DFT results

When Ca5LaAg6 [Cmmm] is calculated with DFT-r2SCAN, the optical reflectivity R at 450 nm is 54 %, the optical reflectivity R at 550 nm is 58 %, the optical reflectivity R at 633 nm is 48 % and the optical reflectivity R at 650 nm is 45 %.

We ran DFT-r2SCAN on orthorhombic Ga4Y3 [#63] and found that its optical reflectivity R at 450 nm is 44 %, its optical reflectivity R at 550 nm is 44 %, its optical reflectivity R at 633 nm is 46 % and its optical reflectivity R at 650 nm is 47 %.

We ran DFT-r2SCAN on TaNb3Mo [P-1] and found that its optical reflectivity R at 450 nm is 56 %, its optical reflectivity R at 550 nm is 55 %, its optical reflectivity R at 633 nm is 58 % and its optical reflectivity R at 650 nm is 58 %.

We ran DFT-r2SCAN on orthorhombic In6Sn5Sr [#71] and found that its optical reflectivity R at 450 nm is 82 %, its optical reflectivity R at 550 nm is 81 %, its optical reflectivity R at 633 nm is 79 % and its optical reflectivity R at 650 nm is 78 %.

When CaLaAgIn [F-43m] is calculated with DFT-r2SCAN, the optical reflectivity R at 450 nm is 55 %, the optical reflectivity R at 550 nm is 63 %, the optical reflectivity R at 633 nm is 55 % and the optical reflectivity R at 650 nm is 55 %.

When tetragonal MgPt7Sb2 [#139] is calculated with DFT-r2SCAN, the optical reflectivity R at 450 nm is 61 %, the optical reflectivity R at 550 nm is 63 %, the optical reflectivity R at 633 nm is 66 % and the optical reflectivity R at 650 nm is 66 %.

We ran DFT-r2SCAN on monoclinic BiZr2 [#12] and found that its optical reflectivity R at 450 nm is 53 %, its optical reflectivity R at 550 nm is 51 %, its optical reflectivity R at 633 nm is 52 % and its optical reflectivity R at 650 nm is 53 %.

We ran DFT-r2SCAN on orthorhombic CuMg3Y [#65] and found that its optical reflectivity R at 450 nm is 61 %, its optical reflectivity R at 550 nm is 68 %, its optical reflectivity R at 633 nm is 70 % and its optical reflectivity R at 650 nm is 71 %.